Computed values

According to PBE, NiAs-type TiS (uniaxially strained by +3% along [11-20]) (remark: doubtful: the average over energy may be far from the value at the Fermi level itself, and can even change the other way) has a DOS within ~0.2 eV of EF of 0.625 states/eV per atom.
According to PBE, Hf₂Zr₂C₃N (space group R-3m) (remark: doubtful: it includes the strain energy of another functional's geometry) has a heat of formation of -1.20 eV/atom.
At the MACE-MPA-0 (machine-learned potential) level, Pb₂AlTaO₆ (space group P4/mmm) shows a lowest optical-branch frequency at the BZ center (negative for an imaginary mode) of -44.07 1/cm.
At the PBEsol level, HfSF₂ (space group P4/mmm) shows a C33 of 340.8 GPa, a C44 of 24.55 GPa, a Poisson's ratio (Hill) of 0.297, a longitudinal acoustic velocity (polycrystalline average) of 5.708 km/s, a polycrystalline shear wave velocity of 3.066 km/s and a Debye temperature ΘD from the average sound velocity of 372.2 K.